SrCaGe (P4/nmm), (100) surface, 22.0 Å film by hybrid DFT (HSE06) → calculated band gap 0.57 eV
RuW3Ni2Cu2Al8 (Fmmm, no. 69) by hybrid DFT (HSE06) → calculated band gap 0.00 eV
Y2Hf2Ir3 (R-3m), (10-11) surface, 7.8 Å film by hybrid DFT (HSE06) → calculated band gap 0.00 eV
ScRu4Sn6 (I-42m, no. 121) by optB86b-vdW → calculated band gap 0.00 eV
Fe3Ir (Pmmn), (100) surface, 4.0 Å film by HISS → calculated band gap 0.00 eV
SrMnSi(100) surface (P4/nmm, no. 129), thickness t = 3.9 Å by hybrid DFT (HSE06) → calculated band gap 0.00 eV
Nb5Ga3(101) surface (I4/mcm, no. 140), thickness t = 6.8 Å by hybrid DFT (HSE06) → calculated band gap 0.00 eV; vs lab value: bulk Nb5Ga3 (tetragonal, I4/mcm): band gap 0 eV (a metal, no gap)
Rb, (001) film, about 11 Å thick by DFT (PBEsol) → calculated band gap 0.00 eV
LiSn3BiTe5 (R3m, no. 160) by hybrid DFT (HSE06) → calculated band gap 0.53 eV
HfTaTi2Se8 (Cm), sheet, 2 layers by DFT (LDA) → calculated band gap 0.00 eV
Ba3RuN3(0001) surface (P63/m, no. 176), thickness t = 8.2 Å by hybrid DFT (HSE06) → calculated band gap 0.00 eV
HfSe2I2 (P-1, no. 2) by GLLB-SC → calculated band gap 2.18 eV